First-principles data

CaCu9Sn2 [P4/mbm] was studied in DFT (r2SCAN), where its ΔHf equals -0.10 eV/atom.